Calculated properties

We ran DFT-r2SCAN on orthorhombic Hf3N6W (Cmc21, No. 36) (non-spin-polarized) and found that its average volume per atom is 12.2 A^3/atom.
We ran r²SCAN+rVV10 on hexagonal Te3YZr2 (P-62m, No. 189) and found that its average volume per atom is 25.6 A^3/atom.
When WCu (P-1) is calculated with DFT-r2SCAN, the average volume per atom is 13.9 A^3/atom.
We ran DFT-PBEsol on hexagonal FeNZr2 (P63/mmc, No. 194) and found that its average volume per atom is 14.3 A^3/atom.
We ran DFT-r2SCAN on orthorhombic CoInZn2 (Pnma, No. 62) and found that its average volume per atom is 15.2 A^3/atom.
When orthorhombic Mg3PSb (Pba2, No. 32) is calculated with r²SCAN+rVV10, the average volume per atom is 25.1 A^3/atom.
When trigonal N5SiW3 (P-3, No. 147) is calculated with r²SCAN+rVV10, the average volume per atom is 10.3 A^3/atom.
We ran r²SCAN+rVV10 on triclinic AsBO3 (P-1, No. 2) and found that its average volume per atom is 13.0 A^3/atom.